{"compound": "Ge", "space_group": "Fd-3m", "system": "Au on Ge's site at the 30° Shockley partial, Burgers vector 1/6⟨112⟩, line along ⟨110⟩, glide plane (111), core structure: glide set, with its core atoms paired along the line, one defect per 16.1 Å of line", "method": "HSE06 on r²SCAN geometries", "remark": "not checked against measurements; an electronic state is unsure", "thermodynamically stable defect charge state at the core, midgap Fermi level [e]": -1, "ground-state charge of the defect in bulk material away from the dislocation, EF at the middle of the band gap [e]": -1, "+1/0 charge-state transition energy in the bulk crystal, away from the dislocation, referenced to the bulk valence band edge [eV]": 0.11, "0/-1 charge-state transition energy in the bulk crystal, away from the dislocation, referenced to the bulk valence band edge [eV]": 0.22, "-1/-2 charge-state transition energy in the bulk crystal, away from the dislocation, referenced to the bulk valence band edge [eV]": 0.61, "-2/-3 charge-state transition energy in the bulk crystal, away from the dislocation, referenced to the bulk valence band edge [eV]": 0.77}
{"compound": "cubic gallium(III) arsenide", "system": "arsenic-site oxygen, charge +1, C3v symmetry", "method": "PBEsol at r²SCAN's lattice", "O–Ga separation averaged over 3 neighbours of the defect's oxygen atom (64-site supercell, single-k-point sampling) [Å]": 2.018}
{"compound": "(0001) face of β-Si3N4 bearing 6.0 NH2 and 6.0 NH per 100 Å²", "system": "reaction N-Zr(C5H5)(NH2)2* + NH3 → N-Zr(NH2)3* + CpH (co-reactant's ligand exchange; following N-H* + ZrCp(NMe2)3 → N-Zr(C5H5)(NMe2)2* + HNMe2 and then N-Zr(C5H5)(NMe2)2* + NH3 → N-Zr(C5H5)(NH2)(NMe2)* + HNMe2 and then N-Zr(C5H5)(NH2)(NMe2)* + NH3 → N-Zr(C5H5)(NH2)2* + HNMe2; the grafted Zr is bonded to one NH of the surface), 1.50 nm² cell", "method": "HSE06-D3(BJ)//r²SCAN+rVV10 with a ωB97M-V cluster correction", "remark": "r2SCAN+rVV10 missed its lab check on barriers; a higher saddle may lie on the way", "Ea (from the adsorbed state) [eV]": 2.26, "ΔE‡ relative to separated reactants [eV]": 1.52, "activation barrier for the reverse reaction, starting from the adsorbed products [eV]": 0.65}
{"compound": "Fe_i in amorphous Si3N4", "system": "charge +2, Fermi level at mid-gap, mean over cells' lowest sites", "method": "PBEsol on r²SCAN geometries", "remark": "not checked against measurements; a learned potential made the glass; the guest binds to a flaw of the glass in some cells", "E_sol vs. bulk Fe [eV]": 2.43, "solution energy relative to an isolated Fe atom [eV]": -3.23}
{"compound": "wurtzite AlN(0001) sandwiched between short-circuited Ru(0001) electrodes", "system": "8 cation planes thick, hcp Ru strained to fit the film, abrupt single-domain model, with 1/3 N removed for each outermost cation at its top interface, polarized away from the top interface, at the interface that the polarization points away from", "method": "r²SCAN+rVV10", "remark": "not checked against measurements", "surface density of contacts between the film's N and the electrode's Ru [per nm²]": 24.0, "d_min(N_film–Ru_electrode) [Å]": 2.37, "mean contact distance between the film's nitrogen and the electrode's ruthenium atoms [Å]": 2.43, "surface density of contacts between the film's Al and the electrode's Ru [per nm²]": 24.0, "d_min(Al_film–Ru_electrode) [Å]": 2.56, "mean contact distance between the film's aluminum and the electrode's ruthenium atoms [Å]": 2.58}
{"compound": "bare monoclinic HfO2(-111)", "system": "ordered monolayer of the phosphonic acid C6H2F5O3P (R-PO(OH)2 → RPO3H* + H*, R = pentafluorophenyl, H* on a surface anion)", "method": "rev-vdW-DF2", "remark": "this kind of calculation missed its lab check; at one density or more, protons moved, so the layer isn't quite the equation's product", "surface coverage giving the lowest energy per molecule, out of 2.29 and 3.44 [molecules/nm²]": 2.29}
{"compound": "the reaction chd* → cyclo[CH2CHCHCHCHCH]* + H* on Ir(111) precovered with 1.9 hfac per nm²", "system": "1.61 nm² cell, chd: 1,3-cyclohexadiene, hfac: hexafluoroacetylacetonate", "method": "r²SCAN+rVV10//rev-vdW-DF2", "remark": "the same calculation in rev-vdW-DF2 missed its lab check on clean surfaces' barriers", "transition-state energy relative to the adsorbed reactant [eV]": 0.41}
{"compound": "amorphous SiC:H dielectric whose H atomic fraction is 42% (represented by Si40C44H60)", "system": "reaction Si-Si + H2S → Si-SH + H-Si of one molecule with one Si-Si bond, at one 2.39 Å bond picked as typical, with the attacked Si bonded to 1 H, 2 C and 1 Si, and the leaving Si to 2 C and 2 Si at angles of 95°, 115° and 130° to the bond", "method": "r²SCAN+rVV10", "remark": "this method missed its lab check on reaction energies; the glass is a bond-switching model", "Gibbs free energy of reaction at 25 °C with each gas at 1 bar [eV]": 1.84, "Gibbs free energy of reaction at 400 °C with each gas at 1 bar [eV]": 2.49, "Gibbs free energy of reaction at 900 °C with each gas at 1 bar [eV]": 3.30}
{"compound": "zinc-blende gallium(III) phosphide", "system": "complex formed by a gallium vacancy defect and gallium-site magnesium, charge -2", "method": "r2SCAN meta-GGA", "Ga Bader charge (mean of 2 atoms, 4.2 Å from defect centre) [e]": 0.77, "Bader atomic charge at a single P site (distance to defect centre: 4.2 Å) [e]": -1.00, "Bader atomic charge at a single Ga site (distance to defect centre: 4.8 Å) [e]": 0.77, "Bader atomic charge at a single Ga site (distance to defect centre: 5.2 Å) [e]": 0.78}
{"compound": "amorphous 2:1:1 indium-gallium-zinc oxide", "system": "O atom (neighbours Ga at 1.84 Å (which has 5 O), Zn at 1.87 Å (4 O), Zn at 1.89 Å (4 O)), defect-free, quenched sample 6, 1 eV broadening, energy scale calibrated to ZnO's measured peak", "method": "r²SCAN with half a core hole", "remark": "such values missed their lab check; a learned potential made the glass", "oxygen K-edge XAS onset (0.25 Mb cross-section threshold) [eV]": 533.05, "spectral centroid Ec of the oxygen K-edge absorption in the range 528 to 548 eV [eV]": 539.33, "O K-edge XAS peak position (1st of 4 peaks) [eV]": 535.1, "hν at the 2nd of 4 O K-edge absorption maxima [eV]": 537.3, "energy of the 3rd of 4 absorption maxima at the oxygen K edge [eV]": 542.0, "X-ray absorption peak energy Ep (O K edge, 4th of 4 peaks) [eV]": 547.4}
{"compound": "freestanding HfO2 membrane with (101) faces and 6 cation layers, derived from the tetragonal P42/nmc polymorph", "system": "indexed on a 3.6 × 3.6 × 5.2 Å cell, with 2 H2O taken up on each face, doped with 2 Al for Hf and 1 O vacancy per 45 Å² cell, dopants in the middle layers", "method": "one-shot HSE06 on r²SCAN+rVV10 orbitals and geometries", "remark": "not checked against measurements", "dissolution energy of α-Al₂O₃ in the host, with monoclinic HfO2 expelled [eV per Al]": 0.567}
{"compound": "amorphous In-Zn oxide (In:Zn = 2:1)", "system": "O atom (bonded to 3 In and 1 Zn at 1.96 to 2.23 Å), defect-free, quenched sample 5", "method": "r2SCAN meta-GGA", "remark": "such values missed their lab check; a learned potential made the glass", "NQCC C_Q for ¹⁷O [MHz]": 2.89, "asymmetry parameter η of the electric field gradient tensor": 0.46}
{"compound": "insertion reaction TaBr5 + GeH2 → Ta(GeH2Br)Br4 in the gas phase", "method": "collision theory for hard spheres 5 Å across", "remark": "not checked against measurements; no saddle was found, and the real rate may be far lower; may be far slower at low pressure", "log10 of an upper limit on the rate constant (cm³ molecule⁻¹ s⁻¹) at 100 °C in the high-pressure limit": -9.6, "log10 of an upper limit on the rate constant (cm³ molecule⁻¹ s⁻¹) at 200 °C in the high-pressure limit": -9.5, "log10 of an upper limit on the rate constant (cm³ molecule⁻¹ s⁻¹) at 300 °C in the high-pressure limit": -9.5, "log10 of an upper limit on the rate constant (cm³ molecule⁻¹ s⁻¹) at 400 °C in the high-pressure limit": -9.4}
{"compound": "the aqueous cleavage of the Sc-N bond of ScCl2(H2O)-NHSc(OH)2(H2O) (a cluster model of ScN) by H3PO4", "system": "3 further explicit waters, etchant at 1 mol/L, an alternative to the lowest path found, a path on which the metal first binds the new group", "method": "ωB97M-V/SMD//B3LYP-D4", "remark": "this method missed its lab check; the metal has fewer neighbors than in many solids, so may react far more easily than its film; the metal may hold too few waters; ωB97M-V's barriers on metals are below measured ones; forms with a further bridge, which can be much lower, were left out", "maximum Gibbs energy rise from the reactants or any minimum to a later transition state at 25 °C [kJ/mol]": 73.6}
{"compound": "BP (space group F-43m) doped with Se to 1.3×10²¹ cm⁻³ (3.12% substitution of P)", "system": "periodic array of neutral dopants, at the undoped r2SCAN lattice, no spin-orbit coupling", "method": "r2SCAN meta-GGA", "remark": "not checked against measurements", "number of free electrons per dopant atom": 1}
{"compound": "AlN(10-10) (clean surface)", "system": "surface Al atom (bonded to 3 N, and to Cl of the adsorbate; 0.1 Å below the adsorbate-free surface's top heavy atom; one of 2 alike) beside intact adsorbed Si2Cl6, coverage 1.08 per nm²", "method": "r²SCAN+rVV10", "remark": "at best metastable, as a reacted form is lower", "shortest Al–N bond length [Å]": 1.77, "longest Al–N bond [Å]": 1.85, "surface–adsorbate Al–Cl bond length [Å]": 2.58}
{"compound": "the reaction Mo(N(CH3)2)* → Mo(CH3NCH2)* + H* on Mo/Si-terminated tetragonal MoSi2(110)", "method": "harmonic transition-state theory on optB88-vdW//rev-vdW-DF2", "remark": "the same calculation in rev-vdW-DF2 missed its lab check on barriers; the barrier may be too low, as DFT didn't follow the whole path", "log10 of the rate constant of the forward reaction in s⁻¹ at 200 °C": 6.9, "log10 of the rate constant of the forward reaction in s⁻¹ at 300 °C": 7.9, "log10 of the rate constant of the forward reaction in s⁻¹ at 400 °C": 8.7, "common logarithm of the rate constant of the back reaction in s⁻¹ per site, at 300 °C and unit coverages": 10.5}
{"compound": "cubic boron arsenide", "space_group": "F-43m", "system": "boron-site molybdenum, neutral, 1 unpaired electron, 1e20 defects/cm³", "method": "r²SCAN + T-matrix and Boltzmann transport", "remark": "this method missed its lab check; leaves out scattering by the defect's spin or reorientation; rough, as its electronic state depends on the k-points", "mean defect scattering rate of 1.5 THz phonons [ns⁻¹]": 1.1, "mean defect scattering rate of 2 THz phonons [ns⁻¹]": 5.8, "mean defect scattering rate of 3 THz phonons [ns⁻¹]": 260, "mean defect scattering rate of 4 THz phonons [ns⁻¹]": 90, "mean defect scattering rate of 6 THz phonons [ns⁻¹]": 76, "mean defect scattering rate of 8 THz phonons [ns⁻¹]": 48}
{"compound": "calcium fluoride", "space_group": "Fm-3m", "system": "fluorine vacancy defect, net spin 1 μB at charge 0 and 0 μB at charge -1", "method": "HISS + one-dimensional multiphonon theory with HSE06 coupling", "remark": "near or past the s-wave limit, so it only shows fast capture; such values missed their lab check badly, and real capture can be far faster", "direct non-radiative multiphonon capture cross-section for electrons at 300 K, defect initially in charge state 0 [cm²]": 8.4e-14}
{"compound": "threefold-coordinated Si atom with one dangling bond and three C neighbours, near the interface between SiO2 and the polar (0001) and (000-1) faces of 4H-SiC (model no. 3)", "system": "0.6 Å into the 4H-SiC from interface 1, the Si face, (0001), of 4H-SiC against SiO2, total charge 0, reaction: Si• + HF → Si-F + H", "method": "r²SCAN + harmonic transition-state theory", "remark": "one path at one site in one model; the released atom ends up bonded, not free; only H's modes are counted, with one too many at the saddle; no tunnelling; not checked against measurements", "hydrogen/deuterium rate ratio of the forward reaction at 125 °C": 3.6, "hydrogen/deuterium rate ratio of the forward reaction at 400 °C": 1.9, "hydrogen/deuterium rate ratio of the back reaction at 125 °C": 2.0, "hydrogen/deuterium rate ratio of the back reaction at 400 °C": 1.4}
{"compound": "InGaZnO4 (amorphous, quench rate = 3 K/ps)", "system": "In atom (neighbours O at 2.03, 2.10, 2.12 and 2.12 Å; nearest metal Zn at 3.00 Å; 2.5 Å from the defect) at an O vacancy with one H 4.1 Å away (charge 0; as H on metal; the missing O was bonded to 1 In, 1 Ga and 1 Zn; the metals nearest to the vacant site are In at 2.2 Å, Zn at 2.3 Å, In at 2.5 Å, Zn at 2.5 Å and Zn at 3.2 Å)", "method": "LAK on r²SCAN geometries", "remark": "not checked against measurements; a learned potential made the glass; the structure isn't a minimum in HSE06; it may ionize in a larger cell; the isotropic part lacks core polarization; this form is never the stable one in HSE06", "¹¹⁵In isotropic hyperfine coupling constant [MHz]": 594, "principal hyperfine parameter Aii of ¹¹⁵In (smallest in magnitude) [MHz]": 583, "¹¹⁵In A-tensor principal value (middle by absolute value) [MHz]": 587, "strongest principal hyperfine coupling to the indium-115 nucleus [MHz]": 612}
{"compound": "the reaction HCOOH* → HCOO* + H* on Rh(111) precovered with 3.0 CH2CHCH2 per nm²", "system": "1.01 nm² cell", "method": "rev-vdW-DF2", "O-H bond length in the transition state (breaking bond) [Å]": 1.39, "imaginary frequency of the transition state (magnitude, rigid slab) [1/cm]": 897, "net Bader charge of the adsorbate at the transition state [e]": -0.37, "ZPE difference between transition state and initial state [eV]": -0.18}
{"compound": "diamond cubic silicon", "system": "complex formed by a sodium interstitial and substitutional gold, charge +1, spin 1/2, about Cs symmetry, nucleus: Au with 4 Si at 2.42 to 2.49 Å and 1 Na at 2.68 Å, part of the defect, 2.42 Å from the atom with the most spin", "method": "r²SCAN on HSE06 geometries", "remark": "the ground state is unsure", "site spin magnetisation (Voronoi-cell integration) [electrons]": 0.147}
{"compound": "rutile TiO2 with 2 Sc for Ti and 1 O vacancy in 8 formula units", "system": "lowest arrangement found, (110) film clamped to the lattice of IrO2, space group Imm2", "method": "r²SCAN+rVV10", "remark": "not checked against measurements; for one orientation of the dopants; the film keeps a shear from its dopants' order", "in-plane strain ε∥ applied via the basal lattice parameter (> 0 for tension) [%]": -3.52, "in-plane strain εc imposed through lattice constant c (tensile > 0) [%]": 3.47}